First-principles data

Q: What does r2SCAN give for tetragonal LaNi2SnGe (space group P4/nmm)?
A: The N(E_F) is 0.62 per eV per atom.

Task: estimate the r2SCAN+rVV10 result for monoclinic CaHfZnSb3 (space group P2_1/m).
Answer: N(E_F) 0.25 per eV per atom